Calculated properties

Calculations on Zr(NEtMe)4 adsorbed on Si(100)-(2×1), with one H on each dimer atom (molecular adsorbate, areal density 0.42 nm⁻²) with ωB97M-V//r²SCAN+rVV10 (remark: not checked against measurements) yield an E_ads (negative for stable adsorption) of -0.88 eV.